Calculated properties

Within r²SCAN, a F–B defect pair (F(i)–B(C)) in 4H-SiC in P63mc (lowest-energy configuration for each charge state) (remark: not checked against measurements) is found to have a lowest eigenvalue of the elastic dipole tensor in charge state 0 (positive for lattice expansion) of 12.6 eV, an intermediate principal elastic dipole component, charge 0 (sign convention: positive = expansive) of 13.8 eV and a largest principal value of the elastic dipole tensor in charge state 0 (positive for lattice expansion) of 34.9 eV. Within GGA-PBEsol, Ni in an interstitial position in ferroelectric orthorhombic HfO2 (lowest-energy state along the hop path) (remark: the supercell may bias an open shell's anisotropy; not checked against measurements) is found to have a lowest eigenvalue of the elastic dipole tensor in charge state +2, with the Fermi level at the VBM (positive for lattice expansion) of 9.1 eV, an intermediate principal value of the elastic dipole tensor (positive = expansive) for charge state +2, Fermi level at the VBM of 11.1 eV and a largest principal value of the elastic dipole tensor in charge state +2 with the Fermi level at the VBM (positive for lattice expansion) of 20.6 eV.